Calculated properties

Calculations on BC2As (space group Pmm2) with LDA (remark: without LO-TO splitting) yield an ω_max(Γ) of 984 1/cm. With PBEsol, we obtain for Hf2GeSiO8 (space group I-4m2) (shear strain of +4.5% between the [110] and [001] directions) a calculated electronic band gap of 4.73 eV. Calculations on KCaHfNbO6 (space group F-43m) with PBEsol yield a formation enthalpy of -2.97 eV atom⁻¹. Calculations on Pb4Sn3Se7 (space group R-3m) with MACE-MPA-0 (machine-learned potential) (remark: without LO-TO splitting) yield an ω_max(Γ) of 164 1/cm. With HSE06, we obtain for Sr2AgO6I (space group Fm-3m) a calculated smallest valence-to-conduction band gap at the same k-point of 0.785 eV. Calculations on GaB3As2Sb2 (space group P3m1) with PET-OMAD-S (machine-learned potential) yield an average volume per atom of 17.9 Å^3/atom. With PBEsol, we obtain for scandium orthoaluminate (space group R-3c) (under 10 GPa) an electron band mass of 2.04 m_e. Calculations on InGaAs2 (space group Cm) (+2.4% uniaxial strain along [010]) with PBEsol yield a distance from arsenic to the furthest atom in its first coordination sphere of 2.650 Å and a mean ε_trans of -0.682 %. Calculations on Pd3Sn (space group Pmmn) (constrained to the Ag3Sn lattice) with PBE yield a mean density of states in a window of roughly ±0.2 eV centred on EF of 0.438 states/eV per atom. Calculations on orthorhombic perovskite sodium magnesium trifluoride with PBE+D3 yield a calculated smallest valence-to-conduction band gap at the same k-point of 6.646 eV. With SCAN, we obtain for InScO3 (space group R3c) (remark: doubtful: it includes the strain energy of another functional's geometry) a formation enthalpy of -2.85 eV atom⁻¹. With PBE, we obtain for GaAl3N4 (space group Pm) (-1% strain applied along the [100] axis) a distance from aluminum to the furthest atom in its first coordination sphere of 1.913 Å and a mean ε_trans of 0.196 %.